Calculated properties

RPBE//r²SCAN+rVV10 predicts that the etch step *PH2 + *PH → *P + PH3(g) (PH3 forming from PH2 and a neighbouring PH; once the site has reacted with 3 HCl) on pristine InP(110) surface (periodic surface cell, 1.47 nm² in area) (remark: not checked against measurements; the initial surface may have a lower form; the reference surface relaxed to a lower form) has a reaction energy (to the separated products) of 0.69 eV and a reaction energy (to the adsorbed products, before desorption) of 0.16 eV.

RPBE//rev-vdW-DF2 gives HCOOH* → CHOH* + O* on Ir(111) precovered with 3.9 CO/nm² (slab area 1.03 × 10⁻¹⁴ cm² per cell) (remark: not checked against measurements) a reaction energy (each species adsorbed separately) of 0.49 eV.